DFT results

Within DFT-PBEsol, In4Al2B2Sb5As3 (Imm2) (remark: doubtful: the cell and its end members may not have kept one structure) is found to have a formation energy referenced to the Amm2 phases of In2AlBAs4 and In2AlBSb4 of 56.42 meV/atom.